formula	system	theory	remark	C_Q(⁷¹Ga) [MHz]	quadrupole asymmetry parameter η
melt-quenched amorphous InGaZnO4 (quench rate 270 K/ps)	Ga atom (with a share of the trapped electrons; neighbours O at 1.87, 1.91 and 1.91 Å; nearest metal In at 2.88 Å; 1.59 Å from the defect) at an O vacancy (charge 0; the missing O was bonded to 2 In, 1 Ga and 1 Zn; nearest metals Ga at 1.6 Å, In at 1.9 Å, Zn at 2.0 Å, In at 2.3 Å and In at 3.6 Å)	LAK on r²SCAN geometries	such values missed their lab check; a learned potential made the glass	14.8	0.68